- CaCu2Ge2 (space group I4/mmm): RPBE (remark: not checked against measurements) (ρ₀λ)_a, constant mean free path 15.5 ×10⁻¹⁶ Ω m², ρ₀λ product along c (constant mean free path approximation) 9.52 ×10⁻¹⁶ Ω m², (ρ₀λ)_avg, average over transport directions, constant mean free path 12.8 ×10⁻¹⁶ Ω m²
- Ca2MgPt2 (space group Immm): r2SCAN+SOC (remark: not checked against measurements) (ρ₀λ)_a, constant mean free path 13.9 ×10⁻¹⁶ Ω m², ρλ along the b axis at constant λ 14.0 ×10⁻¹⁶ Ω m², ρ₀λ product along c (constant mean free path approximation) 21.2 ×10⁻¹⁶ Ω m², (ρ₀λ)_avg, average over transport directions, constant mean free path 15.7 ×10⁻¹⁶ Ω m²
- In (space group I4/mmm): RPBE (remark: not checked against measurements) (ρ₀λ)_a, constant mean free path 8.04 ×10⁻¹⁶ Ω m², ρ₀λ product along c (constant mean free path approximation) 7.98 ×10⁻¹⁶ Ω m², (ρ₀λ)_avg, average over transport directions, constant mean free path 8.02 ×10⁻¹⁶ Ω m²
- Ir1 Zr1 (space group No. 63): TASK (remark: not checked against measurements) (ρ₀λ)_a, constant mean free path 9.53 ×10⁻¹⁶ Ω m², ρλ along the b axis at constant λ 48.0 ×10⁻¹⁶ Ω m², ρ₀λ product along c (constant mean free path approximation) 20.4 ×10⁻¹⁶ Ω m², (ρ₀λ)_avg, average over transport directions, constant mean free path 17.2 ×10⁻¹⁶ Ω m²
- As4 Zr7 (space group No. 12), r2SCAN structure, axes b < c < a: HSE06 constant-mean-free-path ρλ (harmonic mean over the three principal axes) 29.3 ×10⁻¹⁶ Ω m²
- jacutingaite (HgPt2Se3), r2SCAN structure: PBEsol (ρ₀λ)_a, constant mean free path 58.4 ×10⁻¹⁶ Ω m², ρ₀λ product along c (constant mean free path approximation) 117 ×10⁻¹⁶ Ω m², constant-mean-free-path ρλ (harmonic mean over the three principal axes) 70.0 ×10⁻¹⁶ Ω m²
- ε1-Cu3Ge (space group Pmmn), with the a axis shorter than b: r2SCAN (remark: not checked against measurements) (ρ₀λ)_a, constant mean free path 8.59 ×10⁻¹⁶ Ω m², ρλ along the b axis at constant λ 9.18 ×10⁻¹⁶ Ω m², ρ₀λ product along c (constant mean free path approximation) 11.1 ×10⁻¹⁶ Ω m², (ρ₀λ)_avg, average over transport directions, constant mean free path 9.51 ×10⁻¹⁶ Ω m²
- Ge3 Ta5 (space group No. 140), r2SCAN structure: r2SCAN (ρ₀λ)_a, constant mean free path 29.5 ×10⁻¹⁶ Ω m², ρ₀λ product along c (constant mean free path approximation) 23.1 ×10⁻¹⁶ Ω m², constant-mean-free-path ρλ (harmonic mean over the three principal axes) 27.0 ×10⁻¹⁶ Ω m²